Computed values

[DFT-r2SCAN] oxygen vacancy containing a single hydrogen atom, amorphous InGaZnO4, 3 K/ps cooling, mean over sites (remark: a learned potential made the glass; not checked against measurements; the RPA puts such levels lower in energy; leaves out sites that trap nothing, so probably too deep for the whole film; some of its traps are shallow in r2SCAN, and may ionise in a larger cell): (+/-) CTL below the CBM = -0.94 eV, energy separation E_C − E_T for the +1/-1 transition, each charge state having made any downhill hop = -1.03 eV
[rev-vdW-DF2] h-BN (monolayer, free-standing), defect: C_B (remark: the electrons may not be bound; the conduction band edge is a weakly bound state; such values missed their lab check): (0/-) CTL below the CBM = -0.32 eV
[HSE06 (relaxed in HSE06)] oxygen vacancy (V_O) in amorphous indium gallium zinc oxide with In:Ga:Zn = 10:1:1, 177-atom sample no. 5 (remark: a learned potential made the glass; not checked against measurements; the RPA puts such levels lower in energy): depth of the thermodynamic transition level ε(+2/0) below the CBM, using the most stable site for each charge = -0.37 eV
[HSE06 (relaxed in HSE06)] O interstitial in amorphous In-Ga-O (In:Ga = 3:1), at a site where it rests at charge 0 as a peroxide ion, with O bonded to In at 2.11 Å, In at 2.13 Å, and O bonded to In at 2.12 Å, Ga at 2.14 Å (remark: a learned potential made the glass; not checked against measurements, and a related check on crystals missed; one site in one model): (-/2-) CTL below the CBM = 1.20 eV, (-/2-) CTL above the VBM = 1.09 eV